First-principles data

According to r²SCAN+rVV10, a vacuum-separated ZrO2 (211) slab containing 5 cation planes and constructed from the antipolar orthorhombic structure (space group Pbca) (Miller indices referred to a 10.1 × 5.3 × 5.1 Å cell, under +1.5% biaxial strain, clean surfaces) (remark: not checked against measurements) has a mean QTAIM charge of the cations in cation plane 1 from the surface (top and bottom averaged) of 2.65 e, a mean QTAIM charge of the cations in cation plane 2 from the surface (top and bottom averaged) of 2.68 e and a mean QTAIM charge of the cations in cation plane 3 from the surface (top and bottom averaged) of 2.68 e. According to rev-vdW-DF2, Mo(321) with adsorbed CCHCHC (remark: this method missed its lab check) has an E_form using CH4 gas and H2 gas as references of 2.86 eV. According to HSE06, the Ag-H pair (Ag_Si–H_i) in Si (charge +1, spin 1/2, about C1 symmetry, nucleus: Si with 4 Si at 2.33 to 2.36 Å, 6.14 Å from the atom with the most spin) (remark: the isotropic part lacks core polarization) has an isotropic HFCC of ²⁹Si of -7.92 MHz and a ²⁹Si dipolar hyperfine coupling T (A∥ = a_iso + 2T) of -3.94 MHz. According to r²SCAN, an O atom (bonded to 3 In at 2.05 to 2.15 Å) in amorphous In-Ga-Zn oxide (In:Ga:Zn = 4:1:1) (defect-free, quenched sample 2) (remark: such values missed their lab check; a learned potential made the glass) has a ¹⁷O QCC (C_Q) of 5.10 MHz and an EFG asymmetry parameter η of 0.54. According to one-shot HSE06 on r²SCAN+rVV10 orbitals and geometries, free-standing wz-GaN(11-20) (bulk space group P6_3mc, thickness of 3 cation layers) (pristine surface) (remark: not checked against measurements; the k-mesh can miss a band edge) has a χ (bulk CBM, two-surface average) of 3.25 eV. At the ωB97X-D3(BJ) level, gaseous TaF2(NH2) (name: amidodifluorotantalum) shows a centre-to-ligand Ta–F distance of 1.855 angstrom, an internuclear separation R(Ta–N) of 1.940 angstrom, an angle F-Ta-F of 126 deg and a F-Ta-N bond angle of 117 deg. According to r²SCAN+rVV10, benzotriazole adsorbed on TiN(111), with a full layer of O in the places of the next N, and H on one O in three (adsorbed as the whole molecule, 1.08 per square nanometre) (remark: an idealized termination) has a q_ads (Bader, net) of 0.04 e and a change in work function on adsorption (ΔΦ) of 0.11 eV. According to optB86b-vdW on r²SCAN geometries, substitutional Pt on the Si site (PtSi) in CoSi2 (cobalt silicide) (Fm-3m, #225) (chemical-potential range limited by precipitation of the pure elements or by vacancies forming spontaneously, without other compounds as competing phases) (remark: not checked against measurements) has a solution energy of Pt under Co-rich conditions, relative to bulk Pt of 0.27 eV and a solution energy of Pt under Si-rich conditions, relative to bulk Pt of 0.94 eV. According to HSE06, H interstitial in 3:1:2 (In:Ga:Zn) amorphous In-Ga-Zn oxide (mean across 9 OH sites, each with 2 In and 1 Zn next to its O, Fermi level at the bottom of the conduction band, with respect to ½H2) (remark: a learned potential made the glass; not checked against measurements) has a defect formation energy E^f[X^q] for q = +1 of -0.94 eV. At the r²SCAN+rVV10 level, the reaction Si-O + H2O → Si-OH + H-O of one molecule with one Si-O bond in BSG (Si30B8O72, B:Si = 4:15) (with the unreacted molecule near a typical 1.63 Å bond between the Si to be attacked (4 O neighbors) and the leaving O (2 Si neighbors, bond angle 140°)) (remark: the glass is a bond-switching model) shows a QTAIM charge of the attacked Si center of 3.26 e, a QTAIM charge of the leaving O atom of -1.64 e, a net atomic charge of the molecule's O from Bader analysis of -1.25 e and a transferred-H Bader charge of 0.63 e. According to HSE06 on r²SCAN+rVV10 geometries, La-substituted AlN in the layered hexagonal phase, kept flat, with La at 16.7% cation-site occupancy (in-plane lattice fixed to that of wurtzite (0001) at +2% biaxial strain, one Al40La8N48 special quasirandom structure) (remark: not checked against measurements) has an energy referenced to the wurtzite film of 344.9 meV per formula unit. At the r²SCAN + a Boltzmann size-effect model level, D022 Ni3V (grain-boundary-free, perfectly rough surfaces (p = 0), orientationally averaged) (remark: not checked against measurements; its bulk resistivity comes from a calculation that missed its lab check) shows a film resistivity ρ at t = 5 nm, T = 295 K of 25.3 μΩ·cm, a film resistivity ρ at t = 10 nm, T = 295 K of 19.4 μΩ·cm, a film resistivity ρ at t = 20 nm, T = 295 K of 16.3 μΩ·cm and a film resistivity ρ at t = 50 nm, T = 295 K of 14.5 μΩ·cm. According to r²SCAN+rVV10, Co/Co(0001), single adatom (remark: this method missed its lab check on metal adatoms) has an E_ads (vs. isolated atom, negative = bound) of -3.978 eV. At the r²SCAN level, a Ga atom (with a share of the trapped electrons; neighbours O at 1.86, 1.87 and 1.92 Å; nearest metal Ga at 2.44 Å; 1.45 Å from the defect) at an O vacancy (charge 0; the missing O was bonded to 2 Ga and 1 Zn; nearest metals Ga at 1.5 Å, Ga at 1.6 Å, Zn at 1.9 Å, Zn at 3.1 Å and Ga at 3.7 Å) in InGaZnO4 (amorphous, low density, 5.24 g/cm³) (remark: not checked against measurements; a learned potential made the glass; with the core hole its sign may differ) shows a ΔE_B(Ga 1s, initial state) with respect to the pristine-film Ga average of 0.29 eV and a change in the atom's initial-state Ga 1s binding energy on introducing the defect of 0.40 eV. According to r²SCAN molecular dynamics, the recoil ejection of Si from the surface of clean Si0.5Ge0.5(100)-p(2×2) surface with buckled dimers (kick 50° from the outward normal at a random open azimuth to the Si atom, which has 3 Si-Ge bonds to the surface and lies 0.88 Å below the highest atom, 1.22 nm² cell at 0 K, one trajectory after a recoil of 7.029 eV) has a maximum restoring force on the Si atom of 2.00 eV/Å, a height gained by the silicon atom at the force maximum of 1.77 angstrom, an angle between the flight direction and the surface normal as the Si comes clear of 62 deg, an in-plane kinetic energy of Si on leaving the surface of 0.80 eV, a slab kinetic energy as the Si atom clears the surface of 0.33 eV and a largest slab-atom displacement at the moment the ejected Si comes clear of 0.59 angstrom. At the optB88-vdW//rev-vdW-DF2 level, BH* on Rh(211) (surface cell area 1.07 nm²) (remark: lies above a mixture of thinner and denser layers in rev-vdW-DF2) shows an integral formation energy per adsorbate at 15.0 nm⁻², BH3(g)/H2(g) references of -1.72 eV. According to r²SCAN, F_O in amorphous In-Ga-Zn-O (In:Ga:Zn = 3:1:1) (O site with In nearest neighbors at 2.10, 2.18, 2.23 and 2.40 Å before doping, E_C − E_F = 0, energies referred to ½F2 and ½O2) (remark: a learned potential made the glass; not checked against measurements; one site in one model) has a defect formation energy E^f[X^q] for q = +1 of -1.12 eV. At the LAK on r²SCAN geometries level, an O atom (bonded to 2 In and 2 Ga; 3.09 Å from the defect) at an O vacancy holding one H (charge +1; as H on metal; the missing O was bonded to 3 In and 1 Ga; nearest metals Ga at 1.7 Å, In at 2.2 Å, In at 2.5 Å, Ga at 3.3 Å and In at 3.4 Å) in a-In-Ga-O (cation ratio In:Ga = 3:1) (remark: such values missed their lab check; a learned potential made the glass; the sign means little, as η is near 1) shows a ¹⁷O QCC (C_Q) of -2.78 MHz. According to rev-vdW-DF2, dissociation of adsorbed Hf(NH) into Hf* and NH* on Hf/N-terminated HfN(100) (remark: the program warned about an electronic state) has a Hf-N separation at the saddle point for the dissociating bond of 2.99 angstrom, a rigid-slab imaginary frequency at the first-order saddle point, given as a positive number of 99 cm-1, a q_Bader(ads) at the TS of -0.69 e and a ZPE(TS) − ZPE(reactant state) of 0.00 eV. According to r²SCAN, the N-vacancy pair (NS–VS) in 2H-MoS2 (2H polytype, at the measured lattice, charge +1, C3v symmetry, local vibrational mode: the highest of 2, 2-fold degenerate) (remark: the structure may be metastable in r2SCAN) has a mode kinetic energy fraction on the defect N of 0.92, a kinetic energy fraction of the mode localised on the largest contributor of the 3 Mo neighbours at 1.93 Å from the defect N of 0.03, a mode KE fraction on one Mo at 1.93 Å from defect N (2nd highest of 3 values) of 0.03 and a mode KE fraction on one Mo at 1.93 Å from defect N (3rd highest of 3 values) of 0.03. According to r²SCAN+rVV10, t-phase ZrO2 (P42/nmc) with 6.25% Ni (cation-site basis) and 3.12% compensating O vacancies (O-site basis) (cell and ions relaxed to zero stress, single Zr30Ni2O62 SQS cell) (remark: this method missed its lab check) has an average clamped static dielectric constant of 38.2, a smallest principal value of ε_r^S (static) of 20.1, an intermediate principal static κ at fixed strain of 46.4 and a highest principal static relative permittivity at constant strain of 47.9. According to PBE0-D3(BJ)/SMD//B3LYP-D4, the aqueous cleavage of the Si-Si bond of Si(SiH3)(CH3)(OH)-SiH3 (a cluster model of silicon with carbon) by OH⁻ (associative pathway, 3 additional explicit waters, etchant concentration 1 mol/L) (remark: this method missed its lab check; B3LYP-D4 and ωB97M-V disagree, so the saddle may be misplaced) has an overall free-energy barrier ΔG‡ (25 °C, largest climb from the reactants or any earlier minimum) of 65.2 kJ/mol and a common logarithm of the transition-state theory (TST) rate per bond per second in 1 molar etchant at 25 °C of 1.4. According to PBEsol + non-self-consistent spin-orbit coupling on rescaled r²SCAN geometries, a free-standing (100) slab, 1.1 nm thick, of CoSi (cobalt silicide) (P213, #198) (20-atomic-layer slab, both surfaces Co/Si-terminated and cut 0.87 Å above the next Co/Si layer, ordered F adlayer on the top surface at 5.2 atoms/nm²) (remark: functionals differ widely on its moments) has a density of states at the Fermi energy per conductor atom of 0.558 states/(eV atom). At the PW6B95-D3(BJ)//ωB97X-D3(BJ) level, the gas-phase reaction of Ir(acac)(CO)2 with SiH2Cl2 to give IrCl(CO)2 and SiH2ClOC(CH3)(CHC(CH3)(O)) by ligand exchange (acac: acetylacetonate) (remark: not checked against measurements) shows an enthalpy of reaction at 298 K of 94.6 kJ/mol. According to r²SCAN, the 10 O atoms (those within 4 Å of the defect) at an O vacancy (charge +2; the missing O was bonded to 3 In; nearest metals In at 2.3 Å, In at 2.5 Å, In at 2.7 Å, Ga at 3.3 Å and Ga at 3.9 Å) in In-Ga-Zn oxide (amorphous, 1:2:1 metal atomic ratio) (remark: not checked against measurements; a learned potential made the glass; without the cell's charged background, about 0.2 eV higher per unit of positive charge) has a mean initial-state chemical shift in O 1s binding energy with respect to the same sites in the defect-free host of 0.30 eV. At the r²SCAN+rVV10 level, ClF3 adsorbed on hydroxylated monoclinic HfO2(-111), with 2.3 terminal OH and 2.3 bridging OH per nm² (coverage 0.76 per nm², intact) (remark: partly dissociated, with a bond stretched by over 18%; at best metastable, as a reacted form is lower in r2SCAN+rVV10) shows a q_ads (Bader, net) of -0.46 e and an adsorption-induced change in vacuum level, ΔE_vac of 0.47 eV. At the r²SCAN+rVV10 level, a short-circuited Ir(001)/BaTiO3(001)/Ir(001) capacitor with a tetragonal P4mm film (17 cation planes thick, ending in BaO, fcc Ir strained to fit the film, abrupt single-domain model, planes counted from the interface that the polarization points away from) (remark: not checked against measurements) shows a mean net Bader charge on the cations of cation layer 13 of 1.57 e, a mean net Bader charge on the cations of cation layer 14 of 2.28 e, a mean net Bader charge on the cations of cation layer 15 of 1.57 e, a mean net Bader charge on the cations of cation layer 16 of 2.26 e and a mean net Bader charge on the cations of cation layer 17 of 1.54 e. At the binary-encounter-Bethe (BEB) theory on Hartree-Fock orbitals with an ωB97M-V threshold level, gaseous W(tBu)Cl5 (name: (tert-butyl)pentachlorotungsten) (remark: not checked against measurements; Hartree-Fock's electronic state may differ from DFT's) shows a k_iz (Maxwellian, T_e = 2 eV) of 4.5e-16 m³/s, a k_iz (Maxwellian, T_e = 3 eV) of 4.4e-15 m³/s, a k_iz (Maxwellian, T_e = 5 eV) of 3.3e-14 m³/s and a k_iz (Maxwellian, T_e = 10 eV) of 1.9e-13 m³/s. According to PBE0-D3(BJ)/SMD//B3LYP-D4 with 12 explicit outer waters, the aqueous protolysis reaction [In(NH3)2(H2O)4]³⁺ ⇄ [In(NH3)2(OH)(H2O)3]²⁺ + H⁺ (remark: the same calculation in ωB97M-V/SMD missed its lab check; the method's mean absolute error on like measurements is 2.2 log units) has an acid ionization constant (pK_a) at 25 °C of 0.5. At the B3LYP-D4/C-PCM level, aqueous Si(NH2)2-NH in the ring Si(NH2)2NH(SiH2NH) (starting species, no attack yet on the dash-marked bond) shows an internuclear distance of the scissile Si–N bond to the leaving group of 1.746 angstrom. At the r²SCAN level, a Zn atom (bonded to 4 O; 3.27 Å from the defect) at an O vacancy holding one H (charge -1; as H on metal; the missing O was bonded to 1 In, 1 Ga and 1 Zn; nearest metals Ga at 1.8 Å, Zn at 2.0 Å, In at 2.5 Å, Zn at 3.0 Å and Zn at 3.3 Å) in amorphous In-Ga-Zn oxide (In:Ga:Zn = 2:1:2) (remark: such values missed their lab check; a learned potential made the glass; it may ionize in a larger cell; metals trap two of the electrons, and in HSE06 such forms are almost never as stable as charge +1; includes a lasting rearrangement of the glass) shows a ⁶⁷Zn NMR quadrupolar coupling parameter C_Q of 12.3 MHz and an EFG asymmetry parameter η of 0.77. According to ωB97X-D3(BJ), the gas-phase reaction Mo(cyclo[CH2CHCHCHCHCHCH])(CO)2 + C6H5OH → MoH(cyclo[CH2CHCHCHCHCHCH])(OC6H5)(CO)2 (second reactant: a molecular model of a phenolic hydroxyl; surface modeled: an oxidised carbon mask, or a resist) (remark: a species has a lower, rearranged form) has a separation in the product of the hydrogen and oxygen atoms whose bond was cleaved of 3.53 angstrom, a Mayer bond order (MBO) of the cleaved H–O bond in the product of 0.00, an interatomic distance R(Mo-H) of the newly created bond in the product of 1.70 angstrom, a MBO(Mo–H) for the new bond in the product of 0.79, an interatomic distance R(Mo-O) of the newly created bond in the product of 2.09 angstrom and a MBO(Mo–O) for the new bond in the product of 0.63.